DFT results

| crystal | symmetry | system | theory | remark | result |
|---|---|---|---|---|---|
| InGa3Al2N6 | P-4m2 | Pb_In, substituted fraction x = 1/4 | PET-OMat-S (machine-learned potential) | - | substitution energy E_sub 2.10 eV |
| orthorhombic cupric telluride | - | two-dimensional crystal, 2L | rVV10 | - | density of states within about 0.2 eV of the Fermi energy 0.410 states/eV per atom |
| Co2Ni2Si7Ge | Fmm2 | - | GGA-PBEsol | - | density of states within about 0.4 eV of the Fermi energy 0.229 states/eV per atom |
| HfCoNiSi2(010) slab | C2/m | t_film = 5.5 Å | GGA-PBEsol | - | density of states within about 0.2 eV of the Fermi energy 0.917 states/eV per atom |
| PtNiCuAl3 | R3m | Au_Ni, substituted fraction x = 1/4 | r²SCAN | - | length of lattice vector a 4.054 angstrom; cell parameter along the c axis 20.40 angstrom; ⟨d_NN⟩ (dopant site, 10-fold coordination) 2.789 angstrom; atomic volume change ΔΩ/Ω_0 2.240 % |
| L11 PtAg(11-20) slab | - | t_film = 6.9 Å | SevenNet-0 (machine-learned potential) | - | specific surface energy 1.48 J m⁻² |
| VW2Si3Ge3 | Cm | - | GGA-PBEsol | - | formation enthalpy -0.27 eV/atom |
| InAlCO(11-20) slab | P3m1 | t_film = 3.4 Å | GGA-PBE | doubtful: it includes the strain energy of another functional's geometry | specific surface energy 1.04 J m⁻² |